Simulation summary

According to a mean-field microkinetic model on rev-vdW-DF2 (worse than guessing on published processes), thermal ALD Rh on Rh(111), pulse sequence RhCl3 → HI → H2 (doses: 10 Pa for 2 s then 100 Pa for 10 s then 100 Pa for 10 s, with 5 s purges) (remark: this model missed its lab check; by-products leave only because the model's crowding weakens their binding; self-limited growth; growth may be false, as a reactant would probably just condense) has a net Rh growth per cycle (100 °C) of 2.2 atoms/nm² and a net Rh growth per cycle (200 °C) of 3.6 atoms/nm².